Calculated properties

Pca2_1 Hf0.5Zr0.5O2(001) ferroelectric capacitor with RuAl(110) top and bottom electrodes in short circuit, 8 cation planes thick, ordered alloy, CsCl-type RuAl strained to fit the film, abrupt single-domain model, polarization counted from cubic fluorite, with 1/2 F added for each outermost cation at its top interface, polarized away from the top interface, planes counted from the interface that the polarization points away from; r²SCAN+rVV10 (remark: not checked against measurements); out-of-plane polar cation–anion displacement in cation layer 2 0.28 Å; out-of-plane polar cation–anion displacement in cation layer 3 0.30 Å; out-of-plane polar cation–anion displacement in cation layer 4 0.30 Å; out-of-plane polar cation–anion displacement in cation layer 5 0.30 Å; out-of-plane polar cation–anion displacement in cation layer 6 0.30 Å; out-of-plane polar cation–anion displacement in cation layer 7 0.31 Å
MFM capacitor at V = 0 (film: Pca21 Hf0.5Zr0.5O2 (001), both electrodes: ZrN (111) with N termination), 8 cation planes thick, ordered alloy, rock-salt ZrN strained to fit the film, abrupt single-domain model, polarization counted from cubic fluorite, planes counted from the interface that the polarization points away from; r²SCAN+rVV10 (remark: not checked against measurements; the electrode is strained by up to 6.7%; an electrode reconstructed); out-of-plane polar cation–anion displacement in cation layer 2 0.35 Å; out-of-plane polar cation–anion displacement in cation layer 3 0.35 Å; out-of-plane polar cation–anion displacement in cation layer 4 0.31 Å; out-of-plane polar cation–anion displacement in cation layer 5 0.32 Å; out-of-plane polar cation–anion displacement in cation layer 6 0.31 Å; out-of-plane polar cation–anion displacement in cation layer 7 0.33 Å